r²SCAN gives CuNb₄Te₂Se₆ (#186) a shear modulus G of 25 GPa and a Young's modulus E of 63 GPa.
r2SCAN+rVV10 predicts that TaMo₂ (#139) has a shear modulus G of 119 GPa and a Young's modulus E of 309 GPa.
r²SCAN gives TaW₃₁ (#225) a shear modulus G of 159 GPa and a Young's modulus E of 409 GPa.
r2SCAN+rVV10 predicts that Ca₉Sn₃O₂ (#164) has a shear modulus G of 44 GPa and a Young's modulus E of 102 GPa.
r²SCAN predicts that Ni₄AlGe₃ (#8) has a shear modulus G of 72 GPa and a Young's modulus E of 187 GPa.
r2SCAN+U+rVV10 predicts that ScMoO₂ (#15) has a shear modulus G of 64 GPa and a Young's modulus E of 168 GPa.
r2SCAN+rVV10 predicts that Sr₂AuP (#166) has a shear modulus G of 21 GPa and a Young's modulus E of 52 GPa.
r²SCAN predicts that Sr₄CuZnW₂O₁₂ (#83) has a shear modulus G of 46 GPa and a Young's modulus E of 124 GPa.
r²SCAN gives Be₂Sn₂As₃P (#5) a shear modulus G of 49 GPa and a Young's modulus E of 119 GPa.
r²SCAN gives HfSe (#187) a shear modulus G of 83 GPa and a Young's modulus E of 206 GPa.
GGA-PBEsol gives ZrTi₄N (#15) a shear modulus G of 63 GPa and a Young's modulus E of 163 GPa.
r²SCAN predicts that CaTi₂Ir₂ (#139) has a shear modulus G of 34 GPa and a Young's modulus E of 94 GPa.
r²SCAN predicts that Ti₅NbC₃ (#12) has a shear modulus G of 52 GPa and a Young's modulus E of 141 GPa.
DFT-LDA predicts that Y₅Zr₃N₈ (#166) has a shear modulus G of 158 GPa and a Young's modulus E of 383 GPa.
r2SCAN+rVV10 gives AgS₂ (#14) a shear modulus G of 11 GPa and a Young's modulus E of 29 GPa.
r2SCAN+rVV10 predicts that Pb₂AuI₇ (#2) has a shear modulus G of 9 GPa and a Young's modulus E of 23 GPa.